Calculated properties

Task: estimate the Ziman's formula (on r2SCAN's electron-phonon coupling, with PBEsol's spin-orbit correction) result for Y2NiIr (#225) (spin-orbit: if heavy).
Answer: (1/ρ)(dρ/dT) of the phonon-limited resistivity at 300 K in r2SCAN with any SOC correction 0.349 % per K

Measurements on Lu2SiO5 (C2/c) find a density of 7.4 g/cm³ (Ce-activated scintillator).
Task: estimate the r²SCAN result for Lu2SiO5 (P21/c).
Answer: crystallographic density D_x 7.83 g cm⁻³, ΔE vs. competing phases 19 meV atom⁻¹ and cohesive energy of the solid 7.04 eV/atom

Task: estimate the HSEsol result for MgSeO4 (#74).
Answer: calculated bandgap energy 5.24 eV

Task: estimate the r2SCAN+rVV10 result for GeTe2 (#122).
Answer: a-axis lattice thermal conductivity at 300 K (r2SCAN, phonon BTE) 1.04 W/m·K, component of the lattice thermal conductivity tensor along b at 300 K (DFT-r2SCAN, BTE) 1.04 W/m·K, c-axis κ_lat at 300 K from first-principles Boltzmann transport (r²SCAN) 1.77 W/m·K, thermal-conductivity-weighted median phonon mean free path at 300 K from r2SCAN BTE calculations 15.3 nm, average LTC at 300 K excluding isotope scattering, from r2SCAN Boltzmann transport calculations 1.31 W/m·K and Γ_4ph/Γ_total of heat-carrying phonons at 300 K (r2SCAN, BTE) 13.4 %

Task: estimate the PBEsol result for Co3GeSi5 (#156).
Answer: G 67 GPa and elastic modulus (E) 179 GPa

Q: What does r²SCAN give for Ni4CuBe8 (#166)?
A: The mean atomic volume is 8.7 Å³/atom.

Task: estimate the r²SCAN result for CuBeSi (#216).
Answer: calculated bandgap energy 0.00 eV

Q: What does DD-RSH-CAM with spin-orbit coupling give for LiGe2Br5 (#12)?
A: The offset of the lowest direct gap above the band gap calculated with DD-RSH-CAM is 0.14 eV.

Task: estimate the Boltzmann equation in the hybrid HSE06 result for pyrochlore La2Hf2O7 (#227) (temperature: 300).
Answer: HSE06-BTE ⟨κ_l⟩ at 300 K 2.50 W/m·K, smallest eigenvalue of κ_lat (HSE06, phonon BTE, T = 300 K) 2.50 W/m·K, ratio of κ_L along the most conductive direction to that along the least conductive at 300 K (Boltzmann transport, HSE06) 1.00, HSE06-BTE average phonon linewidth normalized by frequency at 300 K 5.14 % and off-diagonal fraction κ_OD/κ_L at 300 K from phonon Boltzmann transport at the HSE06 level 23.69 %

Q: What does r2SCAN+rVV10 give for SrMn2OTe2 (#59)?
A: The spin-phonon shift at the Brillouin zone centre is 28 cm-1 and the lowest zone-center optical mode frequency found in either magnetic configuration is 44 cm-1.

Q: What does an optimally tuned hybrid with spin-orbit coupling give for Bi3S4Cl (#12)?
A: The calculated bandgap energy is 1.81 eV.

Q: What does r²SCAN give for the (11-22) surface of ZrRu2 (P63/mmc)?
A: The WF is 4.23 eV.